| Crystal | Symmetry | System | Theory | Length of the most stretched Ni–Ni bond at 0% tensile strain [Å] | Length of the most stretched Ni–Ni bond at 1% tensile strain [Å] | Length of the most stretched Ni–Ni bond at 2.5% tensile strain [Å] | Length of the most stretched Ni–Ni bond at 5% tensile strain [Å] | Length of the most stretched Ni–Ni bond at 7.5% tensile strain [Å] | Length of the most stretched Ni–Ni bond at 10% tensile strain [Å] |
|---|---|---|---|---|---|---|---|---|---|
| Ni₃Al (trinickel aluminide) | Pm-3m | L12-ordered, fully relaxed [111] tensile test | DFT (PBEsol) | 2.490 | 2.505 | 2.528 | 2.567 | 2.607 | 2.647 |